* polar o-Hf0.5Zr0.5O2 with 6.25% of the cations replaced by Ga and 1.56% of the O sites left vacant as compensation, (001) film at -1% biaxial strain, one quasi-random Hf15Zr15Ga2O63 cell, single domain, axis 1 the long one and 3 along the polarization as counted from fluorite: r²SCAN+rVV10 (remark: not checked against measurements) elastic stiffness C44 77 GPa, elastic stiffness C55 76 GPa, elastic stiffness C66 118 GPa
* α-cristobalite SiO2(101) with 4.9 Q³ silanols/nm², C atom (in a molecule with no bond to the surface; bonded to H, C and N; one of 2 alike) of intact adsorbed imidazole, coverage 0.61 per nm²: PBEsol ΔSCF on r²SCAN+rVV10 geometries (remark: its lab check passed, but had no case like this) C 1s core-level binding energy (CLBE, from the surface's pre-adsorption vacuum level, aligned to one measured peak) 290.83 eV
* 2H-MoS2 (P6_3/mmc), ruthenium interstitial: hybrid DFT (HSE06) (remark: a lower state may be missing; a charge may not be stable; a further charge may be stable; this method missed its lab check) lowest charge state that is stable -2 e
* a-Si3N4 surface model with 4.3 NH2 sites and 4.3 NH sites per nm², etch step (*N)2SiF2 + H2O(g) → (*N)SiF2(OH) + *NH (H2O breaking the Si-N back bond; once the site has reacted with 1 HF), at the Si that starts bonded to F at 1.59, F at 1.60, N at 1.72 and N at 1.73 Å, whose 1.72 Å bond breaks, 1.16 nm² cell: HSE06-D3(BJ)//r²SCAN+rVV10 (remark: not checked against measurements; one patch of a glass that a learned potential made; one site of one small amorphous model; the surface is metastable, as it has a lower form) reactant adsorption energy (negative if bound) -0.64 eV, net energy change from non-interacting reactants to product at the preferred site among those tested -1.28 eV